Task: estimate the RPBE result for the Σ59(7-13)[11-2] symmetric tilt GB in fcc Ag (remark: the same calculation in r2SCAN missed its lab check).
Answer: GBE (grain boundary energy) 0.458 J m⁻²

Task: estimate the PBEsol result for Mo-substituted orthorhombic Pca2_1 HfO2 (Mo on 12.5% of cation sites) compensated by vacancies on 6.25% of cation sites (stress-free, one quasi-random Hf26Mo4O64 cell, uniform polarization reversal with oxygen crossing the cation planes, through Pbcm) (remark: the same calculation in r2SCAN+rVV10 missed its lab check; real films switch at far lower fields).
Answer: forward intrinsic coercive field (maximum-slope estimate from the switching path) 23.7 MV/cm and intrinsic Ec from the steepest slope of the path (backward) 22.1 MV/cm

Task: estimate the CCSD(T)//ωB97X-D3(BJ) result for the gas-phase dissociative electron attachment e⁻ + RuO4 → RuO3 + O⁻ (remark: not checked against measurements; some of this molecule's thresholds have a large triples correction).
Answer: minimum energy thermochemically required for the reaction at 0 K 2.50 eV

Task: estimate the r2SCAN result for an O atom (bonded to 4 In; 2.87 Å from the defect) at interstitial H (charge +1; as a hydroxyl; nearest metals In at 2.6 Å, In at 2.6 Å, In at 2.8 Å, In at 2.8 Å and In at 3.5 Å) in amorphous In2O3 (remark: not checked against measurements; a learned potential made the glass; without the cell's charged background, about 0.2 eV higher per unit of positive charge; with the core hole its sign may differ).
Answer: ΔEB(O 1s, initial state) with respect to the pristine-film O average 0.00 eV and defect-induced initial-state shift in the O 1s binding energy of the same atom 0.03 eV

Task: estimate the ωB97M-V//ωB97X-D3(BJ) result for the gas-phase dissociative electron attachment e⁻ + Mg(tBu)Cl → Mg(tBu) + Cl⁻ (remark: not checked against measurements).
Answer: minimum energy thermochemically required for the reaction at 0 K 1.25 eV

Q: What does RPBE-D3//r²SCAN+rVV10 give for CF3COOH on an a-Al2O3 surface with an OH density of 7.2 nm⁻² (coverage 0.90 per nm², intact) (remark: not checked against measurements; one small patch, and a learned potential made the glass; the surface is metastable, as it has a lower form; at best metastable, as a reacted form is lower in r2SCAN+rVV10)?
A: The energy of adsorption, negative when adsorption is favorable is -1.12 eV.

Q: What does transition-state theory with Eckart tunneling on ωB97M-V//ωB97X-D3(BJ) give for the gas-phase abstraction Ir(EtCp)(chd) + H → Ir(cyclo[C(CH2CH2)CHCHCHCH])(chd) + H2 (chd: 1,3-cyclohexadiene) (remark: not checked against measurements)?
A: The high-pressure-limit log₁₀(reaction efficiency per collision) at 100 °C is -7.7, the high-pressure-limit log₁₀(reaction efficiency per collision) at 200 °C is -6.6, the high-pressure-limit log₁₀(reaction efficiency per collision) at 300 °C is -5.9 and the high-pressure-limit log₁₀(reaction efficiency per collision) at 400 °C is -5.4.

Task: estimate the RPBE//r²SCAN+rVV10 result for the reaction SiH2(g) + H* → SiH3* (insertion in a surface bond) at a surface Si atom on H-covered Si(111) (1.15 nm² cell) (remark: not checked against measurements; a structure isn't fully relaxed).
Answer: ΔE_rxn from the separated reactants to the product -2.44 eV

Task: estimate the r2SCAN result for the Σ35 (513)[11-2] symmetric tilt grain boundary in rock-salt MgO.
Answer: radius of the largest interstitial hole, to the nearest nucleus 2.25 angstrom

Q: What does HSE06 on r²SCAN+rVV10 geometries give for polar o-HfO2 with 18.8% of the cations replaced by Sn (stress-free, one quasi-random Hf26Sn6O64 cell, uniform polarization reversal with oxygen crossing the cation planes, through Pbcm)?
A: The computed bandgap energy (at the transition state) is 4.91 eV.

Task: estimate the r²SCAN+rVV10 result for perovskite SrTiO3 with 1 Hf for Ti in 4 formula units ((001) film clamped to the lattice of LaNiO3, space group P4) (remark: not checked against measurements; for one orientation of the dopants).
Answer: effective number of nearest neighbors around Hf 5.9, max. Hf displacement from ideal site 0.04 angstrom, average Ti bond length 1.920 angstrom, minimum first-shell bond length R_min of Ti 1.843 angstrom, effective number of nearest neighbors around Ti 5.6 and max. Ti displacement from ideal site 0.18 angstrom

Task: estimate the harmonic transition-state theory on RPBE//rev-vdW-DF2 result for the reaction Ir(acac)* + H* → Ir* + Hacac* on Si-terminated IrSi(011) (axes b < a < c) (Hacac: acetylacetone (enol), acac: acetylacetonate).
Answer: log10(kf/s⁻¹) at 200 °C, per site at unit coverages -1.8, log10(kf/s⁻¹) at 300 °C, per site at unit coverages 0.8, log10(kf/s⁻¹) at 400 °C, per site at unit coverages 2.7 and base-10 logarithm of the per-site reverse rate constant in s⁻¹ at 300 °C and unit coverages 8.6

Task: estimate the DD-PBE0 on HSE06 geometries result for Fe on the Ga site in wurtzite GaN (charge 0, spin 5/2, about C3v symmetry, nucleus: Fe with 4 N at 1.96 to 1.97 Å, part of the defect and with the most spin) (remark: transition-metal guests' couplings missed their lab check; the orbital term is left out, and may be large).
Answer: A_iso(⁵⁷Fe) -14.6 MHz and ⁵⁷Fe dipolar hyperfine parameter A_dip (A∥ = A_iso + 2A_dip) 0.04 MHz

Q: What does optB88-vdW//rev-vdW-DF2 give for BO* → B* + O* on Al-terminated Al3Ta(110) (remark: not checked against measurements)?
A: The reaction energy relative to isolated adsorbed species, without coadsorbate interactions is 0.69 eV.

Task: estimate the LAK on r²SCAN geometries result for an O atom (bonded to 1 In and 2 Zn; 3.81 Å from the defect) at interstitial H (charge -1; as a hydroxyl; nearest metals Zn at 2.4 Å, Ga at 2.4 Å, Ga at 2.5 Å, In at 2.7 Å and Zn at 2.7 Å) in a-InGaZnO4 obtained at a quenching rate of 270 K ps⁻¹ (remark: such values missed their lab check; a learned potential made the glass; the structure isn't a minimum in HSE06; it may ionize in a larger cell; metals trap two of the electrons, and in HSE06 such forms are almost never as stable as charge +1; the sign means little, as η is near 1).
Answer: ¹⁷O quadrupolar coupling constant C_Q -3.95 MHz

Task: estimate the HSE06 on r²SCAN geometries result for an In atom (bonded to 4 O and 1 H; to 5 O without the defect; 1.94 Å from the defect) at an O vacancy holding one H (charge +1; as H on metal; the missing O was bonded to 2 In and 2 Zn; nearest metals Zn at 2.0 Å, In at 2.1 Å, In at 2.4 Å, Zn at 2.6 Å and Zn at 3.1 Å) in amorphous InGaZnO_x (In/Ga/Zn molar ratio 3/1/1) (remark: such values missed their lab check, which had only other elements; a learned potential made the glass).
Answer: ¹¹⁵In C_Q -292 MHz

Q: What does PBEsol ΔSCF on r²SCAN+rVV10 geometries give for a surface O atom (bonded to Si, and to C of the adsorbate; 0.9 Å below the adsorbate-free surface's top heavy atom) beside reacted acetone (inserted into a surface Si-O bond) on amorphous SiO2 surface with F at an areal density of 4.1 atoms/nm² (coverage 0.69 per nm²) (remark: its lab check passed, but had no case like this; one small patch, and a learned potential made the glass; the surface is metastable, as it has a lower form; other products may be lower)?
A: The BE(O 1s) relative to E_vac of the surface prior to adsorption (single-line experimental calibration) is 538.39 eV and the O 1s binding energy shift relative to the substrate peak is -0.39 eV.

Q: What does PBE0-D3(BJ)//ωB97X-D3(BJ) give for the gas-phase dissociative electron attachment e⁻ + SiMe(NMe2)2 → Si(NMe2)2 + CH3⁻ (remark: not checked against measurements)?
A: The minimum energy thermochemically required for the reaction at 0 K is 1.94 eV.

Task: estimate the r2SCAN result for wurtzite GaN with Zn on 6.25% of the cation sites and compensating vacancies on 2.08% of the N sites (stress-free, one quasi-random Ga45Zn3N47 cell) (remark: not checked against measurements).
Answer: a lattice parameter 3.197 angstrom and lattice constant c 5.199 angstrom

Q: What does r2SCAN give for an In atom (neighbours O at 2.00, 2.11, 2.20 and 2.23 Å; H at 1.84 Å; nearest metal Zn at 3.17 Å; 1.84 Å from the defect) at an O vacancy holding two H (charge +2; as one H on metal and a hydroxyl; the missing O was bonded to 4 In; nearest metals In at 1.9 Å, In at 2.2 Å, In at 2.3 Å, In at 2.3 Å and Zn at 3.5 Å) in amorphous InZnO_x (In/Zn = 1/1) (remark: not checked against measurements; a learned potential made the glass; without the cell's charged background, about 0.2 eV higher per unit of positive charge; with the core hole its sign may differ)?
A: The ΔEB(In 1s, initial state) with respect to the pristine-film In average is 0.44 eV and the defect-induced initial-state shift in the In 1s binding energy of the same atom is 0.38 eV.

Q: What does PBE0-D3(BJ)//ωB97X-D3(BJ) give for the gas-phase dissociative electron attachment e⁻ + FeCpEt(CO) → FeCp(CO) + C2H5⁻ (remark: not checked against measurements; a ground state's spin is unsure)?
A: The minimum energy thermochemically required for the reaction at 0 K is 1.83 eV.

Task: estimate the r2SCAN result for substitutional Cl on Si sites at the (110) twin boundary of MnP-type NiSi (substituting on the most open Si site, one solute atom per 0.68 nm²) (remark: not checked against measurements).
Answer: energy of the segregated solute minus that of the solute on a substitutional site in bulk NiSi -0.49 eV

Task: estimate the ωB97M-V//PBE0-D3(BJ) result for the gas-phase reaction AlI → Al + I (remark: not checked against measurements).
Answer: enthalpy change for the reaction at 298 K 355.4 kJ mol⁻¹

Q: What does r²SCAN-D4//ωB97X-D3(BJ) give for the reaction Zn(CH3)2(g) + SiH3N(CH3)2(g) → Zn(N(CH3)2)(CH3)(g) + SiH3CH3(g) (ligand exchange) (remark: not checked against measurements)?
A: The enthalpy of activation at 298 K (singlet pathway, from separated reactants) is 70.8 kJ mol⁻¹.